Computed values

When interstitial Ca in amorphous Zn₂SiO₄ (in the +2 charge state, mean over the most stable site of each cell) is calculated with r2SCAN meta-GGA (remark: a learned potential made the glass), the Bader charge of Ca is 1.66 e and the total magnetisation is 0.0 μ_B.
When one Ca atom on defect-free freestanding single-layer GaS (at its adsorption site) is calculated with r2SCAN+rVV10, the Bader charge of Ca is 1.52 e, the Hirshfeld spin moment of Ca is 0.00 μ_B, the total magnetisation is 0.0 μ_B and the nearest-neighbor Ca–S distance is 2.58 Å.
When Ca migration by the vacancy mechanism in Ir (space group Fm-3m) (on Ir's site, paired with a vacancy of Ir) is calculated with r2SCAN meta-GGA, the QTAIM (Bader) net atomic charge of Ca at the saddle point is 1.25 e, the magnetic moment of Ca at the transition state is 0 μ_B, the relaxation volume at the saddle point is 4.6 Å³ and the minimum Ca-Ir distance at the transition state is 2.69 Å.
We ran GGA-PBEsol on cleavage through a sheet of Ca on Co sites in the (0001) plane of Co (space group P63/mmc) (4.78 Ca per nm² or 1 per 4 primitive cells of the plane, neutral cell, cut between atomic planes 1.98 Å apart, with Ca in the crystal before cleaving) and found that its Bader charge on Ca is 0.94 e, its shortest Ca-Co interatomic distance is 2.457 Å, its Ca magnetic moment is 0.16 μ_B and its sheet-normal dilatation is 0.32 Å.